DFT results

formula & space group & case & method & remark & result \\
\hline
reactant complex (RC) of the protolysis Ni(NH$_{2}$)Cl(g) + NH$_{3}$(g) → Ni(NH$_{2}$)$_{2}$(g) + HCl(g) & - & triplet & ωB97X-D3(BJ) & - & length of the Ni–Cl bond that is cleaved in the reaction 2.16 Å; Ni-Cl Mayer bond order (bond broken by the reaction) 0.89; length of the H–N bond that is cleaved in the reaction 1.02 Å; H-N Mayer bond order (bond broken by the reaction) 0.98; Ni-N bond distance (bond that forms during the reaction) 2.09 Å; Mayer bond order of the new Ni–N bond made by the reaction 0.38 \\
Si-N bond-breaking reaction in wet etching of silicon nitride by aqueous F⁻ (cluster model Si(OH)$_{3}$-NHSi(NH$_{2}$)$_{3}$) & - & 3 further explicit waters, etchant at 1 mol/L, associative path & B3LYP-D4/C-PCM & this method missed its lab check; ωB97M-V's Si-N barriers are far below those from measured etch rates & free energy rise between the two structures that determine the ωB97M-V barrier (25 °C) 84.1 kJ mol⁻¹ \\
second transition state in the aqueous cleavage of the Si-N bond of Si(NH$_{2}$)F$_{2}$-NHSiH$_{3}$ (a silicon nitride cluster model) by HF$_{2}$⁻ with NH$_{4}$⁺ & - & 3 further explicit waters, etchant at 1 mol/L, its parts already together, associative path; at this point: H transfer & B3LYP-D4/C-PCM & - & absolute value of the imaginary frequency 797 cm⁻¹ \\
freestanding (011)-oriented ZrO$_{2}$ thin film 8 cation layers thick, cut from the ferroelectric orthorhombic Pca2_1 phase & - & polar axis c, bare & r2SCAN+rVV10 & not checked against measurements; it may have no barrier to the lower form; only metastable & vacuum level offset ΔE$_{vac}$ (positive polar face minus negative polar face) -1.70 eV \\
3/4-ML F-covered GaN(0001) (ML = one F per top Ga) & - & ligand transfer F* + SiCl2(CH3)2 → Cl* + SiFCl(CH3)2, which hands Cl to a top Ga atom (originally bonded to 3 N and 3 F), 1.40 nm² cell & HSE06-D3(BJ)//r2SCAN+rVV10 & not checked against measurements; other bonds change too; the polar slab has an unscreened field & adsorption energy E$_{ads}$ prior to reaction, with negative values for exothermic adsorption -1.77 eV; energy change of reaction, separated reactants to products after desorption -0.79 eV; reaction energy from the separated reactants to the adsorbed products, before desorption -2.21 eV; desorption energy of the product molecule 1.43 eV \\
rutile GeO$_{2}$ & - & germanium-site mercury, net spin 1 μB at charge -1 and 0 μB at charge -2 & r2SCAN meta-GGA & - & generalized coordinate change ΔQ, charge states -1/-2 1.08 amu^½ Å; ΔR$_{max}$ between charge states -1 and -2 0.09 Å \\
clean Si(001)-2×1, with its top layer of As & - & reaction S (adatom) + As (top layer) → S (top layer) + As (adatom) (incorporation of an adatom), 2.36 nm² cell & r2SCAN+rVV10 & not checked against measurements; includes a rearrangement of the surface & incorporation energy ΔE (exothermic negative) 0.61 eV \\
Al & Fm$\bar{3}$m & A-step kink (close-packed edge, square microfacet) on (111) terraces, unreconstructed, from the vicinal (659) surface with kinks 9.9 Å apart and terraces 9.4 Å wide, for the Al atom with 6 neighbours within 3.41 Å & DFT (PBEsol) & - & displacement Δz from the ideal bulk site along the outward normal of the vicinal surface -0.12 Å; average change from bulk in the lengths of bonds to neighboring atoms -2.6 % \\
fluorinated wurtzite ZnO(10-10), with 11.9 F per nm² & - & band of the symmetric Zn-F stretch of F bonded to two Zn (4 modes per cell), 1.3 nm² cell & r2SCAN+rVV10 & not checked against measurements & IR intensity per cell with the field normal to the surface 190 km/mol \\
a-In-Ga-O (cation ratio In:Ga = 1:5) & - & Ga atom (bonded to 5 O; 2.81 Å from the defect) at an O vacancy holding one H (charge -1; as H on metal; the missing O was bonded to 4 Ga; nearest metals Ga at 1.4 Å, Ga at 1.8 Å, Ga at 2.3 Å, Ga at 2.5 Å and Ga at 3.3 Å) & HSE06 on r2SCAN geometries & such values missed their lab check; a learned potential made the glass; it may ionize in a larger cell; metals trap two of the electrons, and in HSE06 such forms are almost never as stable as charge +1; the sign means little, as η is near 1 & ⁷¹Ga NMR quadrupolar coupling parameter C_Q -28.5 MHz \\
Al$_{3}$Zr intermetallic & Pm$\bar{3}$m & interstitial nitrogen complexed with a zirconium monovacancy & RPBE + defect scattering theory & not checked against measurements & Δρ$_{0}$/c in the dilute limit 19.9 μΩ cm per at.% \\
α-cristobalite SiO2(101) with 4.9 single silanols per nm² & - & band of the O-H stretch of weakly hydrogen-bonded OH bonded to Si (the higher in wavenumber of 2 such; one mode per cell) at the reacting site before the step O-SiMe3* + AlMe2(OiPr) → O-AlMe(OiPr)* + SiMe4 (earlier: SiMe3(NMe2) binds at O-H and loses NMe2 as HNMe2), 1.6 nm² cell & DFT (PBEsol) & such values missed their lab check in r2SCAN+rVV10 & harmonic vibrational wavenumber ν̃ 3601 cm⁻¹ \\
4H-SiC & - & silicon monovacancy complexed with interstitial hydrogen, on the hexagonal site of Si, net spin 1 μB at charge 0 and 2 μB at charge -1 & DD-r2SCAN & may be a broken-symmetry spin state; the spin is unsure & generalized coordinate change ΔQ, charge states 0/-1 0.71 amu^½ Å; ΔR$_{max}$ between charge states 0 and -1 0.07 Å \\
reaction H$_{2}$O$_{2}$ + Si(OH)$_{3}$(OSiF$_{2}$(OH)) → SiF$_{2}$(OH)(OOH) + Si(OH)$_{4}$ in aqueous solution & - & undissociated molecules at 1 mol/L in pure water, no explicit solvent & ωB97M-V/SMD//B3LYP-D4 & checked against only a few measurements & free-energy change ΔG from reactants to products at 25 °C 32.6 kJ mol⁻¹; E$_{el}$(products) − E$_{el}$(reactants) 40.6 kJ mol⁻¹ \\
a-In-Ga-O (cation ratio In:Ga = 2:1) & - & 24 Ga atoms, defect-free, quenched sample 8 & LAK on r2SCAN geometries & such values missed their lab check; a learned potential made the glass & mean abs(C_Q) of Ga-71 over all sites 15.1 MHz; mean absolute value of C_Q (eQV_zz/h) for ⁷¹Ga in the 10 GaO4 units 14.8 MHz; mean absolute value of C_Q (eQV_zz/h) for ⁷¹Ga in the 12 GaO5 units 13.9 MHz \\
CH$_{3}$C(O)OOH + Ge(GeH$_{3}$)(OGeH$_{3}$)$_{3}$ reaction yielding CH$_{3}$COOH + Ge(OGeH$_{3}$)$_{4}$ in water & - & undissociated molecules at 1 mol/L in pure water, no explicit solvent & LC-ωPBE-D3(BJ)/SMD//B3LYP-D4 & checked against only a few measurements & free-energy change ΔG from reactants to products at 25 °C -372.6 kJ mol⁻¹ \\
(10$\bar{1}$0)-oriented β-Si$_{3}$N$_{4}$ with HBr adsorbed on its bare surface to an areal density of 3.0 nm⁻² & - & 1.32 nm² cell & r2SCAN+rVV10 & a rebuilt layer, which a real surface needn't reach & mean net atomic charge (Bader) before modification, surface Si that gains 1 added Br neighbours 3.12 e; mean QTAIM (Bader) atomic charge of surface Si in the modified surface, 1 added Br attached 3.12 e; mean Si–N back-bond length before modification, for back bonds that stay intact, surface Si bonded to 1 of the added Br 1.666 Å; mean bond distance from surface Si carrying 1 added Br to its back-bonded N neighbours, intact bonds, after modification 1.724 Å \\
gaseous Bi2Br6, the dimer of BiBr3 & - & from the crystal with space group C2/m, 2 formula units per primitive cell & rev-vdW-DF2 & - & dipole moment μ 2.60 D; lowest harmonic wavenumber 13 cm⁻¹ \\
CH$_{2}$CH$_{2}$OH adsorbed on the (111) face of iridium after preadsorption of 1.9 C5H4CH3 groups per nm² & - & 1.61 nm² cell & r2SCAN+rVV10//rev-vdW-DF2 & the same calculation in rev-vdW-DF2 missed its lab check on clean surfaces & formation energy (gas-phase references: CH$_{4}$, H$_{2}$O, H$_{2}$) 1.35 eV \\
amorphous 2:3:1 indium-gallium-zinc oxide & - & O atom (neighbours Ga at 1.87 Å (which has 4 O), Ga at 1.88 Å (4 O), Ga at 1.92 Å (4 O); 2.9 Å from the defect) at an O vacancy (charge 0; the missing O was bonded to 1 In and 2 Ga; nearest metals Ga at 1.6 Å, In at 1.7 Å, Ga at 2.8 Å, Ga at 3.2 Å and Ga at 3.6 Å) & LAK on r2SCAN geometries & such values missed their lab check; a learned potential made the glass; includes a lasting rearrangement of the glass & ¹⁷O quadrupole coupling constant (C_Q) 3.77 MHz; η$_{Q}$ 0.06 \\
bare Si(100), with buckled dimers (p(2×2)) & - & band of the Si-Si stretch of Si bonded to three C and Si (mixed with the motion of the slab's own bonds; one mode per cell) at the reacting site after the step SiMe3Cl → SiMe3* + Cl*, 1.2 nm² cell & r2SCAN+rVV10 & the product may have lower forms & participation of the named motion in the band 55 % \\
elementary step Si(CH$_{3}$)$_{3}$(OH)* + * → Si(CH$_{3}$)$_{3}$* + OH* on W(110) & - & - & rev-vdW-DF2 & this method missed its lab check & E$_{a}$ from the adsorbed reactant 0.62 eV; E$_{TS}$ relative to the gas-phase reactant -0.44 eV \\
Co on Mo's site beside O on S's site in free-standing monolayer 2H-MoS2 & - & - & r2SCAN+rVV10 & not checked against measurements & binding energy for neutral pair from neutral constituents (positive means attraction) 0.25 eV \\
AlN & P63mc & (10-11) surface, wurtzite structure, 18.9 Å slab, relaxed in the 1×1 cell, cut between atomic planes 0.39 Å apart, with Al outermost on both sides, on one of the slab's two faces, for the outermost Al atom & r2SCAN meta-GGA & may depend on the slab's thickness & minimum Al–N separation (smallest of its 2 different values) 1.784 Å; longer of the 2 distinct Al–N nearest-neighbour distances 1.863 Å; lower of the 2 distinct atomic magnetic moments 0.01 μ_B; on-site magnetic moment (higher of 2 distinct values) 0.09 μ_B \\